* Al-site Co at the coincidence interface of NiAl(110) on O-terminated α-quartz SiO2(0001), most stable site, one solute atom per 1.74 nm², matched at 15:8 surface cells, rotated by 30°, SiO2 strained by 2.9% and 0.8%: r2SCAN (remark: an idealized interface, with no sites tried inside the SiO2; the partner has distorted) nearest Ni neighbour distance from the Co solute 2.30 Å, nearest Al neighbour distance from the Co solute 2.68 Å, Bader charge of the Co solute 0.08 e, Hirshfeld magnetic moment of the Co solute 1.90 μB, site volume of the Co solute from Voronoi tessellation 11.3 Å³